Computed values

Calculations on CH2C(O)CHC(O)O* → CH2C(O)CHCO* + O* on Rh(100) with harmonic transition-state theory on r2SCAN+rVV10//rev-vdW-DF2 (remark: the same calculation in rev-vdW-DF2 missed its lab check on barriers) yield a 200 °C forward rate constant, log10(k/s⁻¹) of -0.7, a 300 °C forward rate constant, log10(k/s⁻¹) of 1.7, a 400 °C forward rate constant, log10(k/s⁻¹) of 3.5 and a log10(k_rev/s⁻¹) at 300 °C, per site at unit coverages of -0.7.
With harmonic transition-state theory on rev-vdW-DF2, we obtain for the reaction Ru(CH2CHCHCH2)(PhEt)* → Ru(cyclo[C(CHCH3)CHCHCHCHCH])(CH2CHCHCH2)* + H* on Ru(0001) (PhEt: ethylbenzene) (remark: this method missed its lab check on barriers; a bond is so stretched that an adsorbate may be little more than its pieces; the barrier may be far too high, as the path may not begin at the reactant's lowest pose) a 200 °C forward rate constant, log10(k/s⁻¹) of 7.1, a 300 °C forward rate constant, log10(k/s⁻¹) of 8.0 and a 400 °C forward rate constant, log10(k/s⁻¹) of 8.7.
With harmonic transition-state theory on r2SCAN+rVV10//rev-vdW-DF2, we obtain for the reaction HCOOH* → CHOH* + O* on Ir(111) precovered with 3.1 acac per nm² (1.61 nm² cell, acac: acetylacetonate) (remark: the same calculation in rev-vdW-DF2 missed its lab check on clean surfaces' barriers; the layer rearranges into a lower form than its reference; the layer has a lower arrangement that the search missed; counts from the reactant's rearranged layer; the top may be too high, as its layer is in a higher form than the reactant's; the search may have missed a lower arrangement of the layer) a 200 °C forward rate constant, log10(k/s⁻¹) of -5.6, a 300 °C forward rate constant, log10(k/s⁻¹) of -2.8, a 400 °C forward rate constant, log10(k/s⁻¹) of -0.8 and a log10(k_rev/s⁻¹) at 300 °C, per site at unit coverages of 7.5.